monoclinic InGaZnO<sub>4</sub> [#10], pair made of interstitial O and Ga on the Zn site, Ga and Zn ordered in rows, charge -1, on the O site with 2 Ga at 1.89 to 1.90 Å and 2 Zn at 1.99 to 2.34 Å, atom: O with 2 Ga at 1.79 to 1.82 Å and 1 Zn at 1.99 Å, part of the defect; HSE06 ΔSCF on r2SCAN geometries (remark: such values missed their lab check); O 1s core-level binding energy shift relative to the average over O sites in the perfect crystal: -1.82 eV
non-crystalline SiO<sub>2</sub> carrying 4.1 fluorine atoms per nm² of surface, O atom (in Cl3MoO; bonded to Mo) of reacted MoOCl4 (split into Cl3MoO (on O) and Cl (on Si)), adsorbate coverage of 0.69 per nm²; HSE06 ΔSCF on r2SCAN+rVV10 geometries (remark: not checked against measurements; one small patch, and a learned potential made the glass; the surface is metastable, as it has a lower form; other products may be lower); O 1s core-level shift (CLS) from the line of O bound to Mo in gas-phase MoOCl<sub>4</sub>: -0.65 eV